PET-MAD-S 1.6 (machine-learned potential) gives As_S (next to 2 Mo and 1 Re) in orthorhombic ReMoS₂Te₂ (Imm2) (1 out of 8) a substitution energy of 1.41 eV. r²SCAN gives Br_S in a sheet of WS₂ (tungsten disulphide) (1 out of 24) (remark: doubtful: it includes the strain energy of another functional's geometry) a substitution energy of 2.13 eV.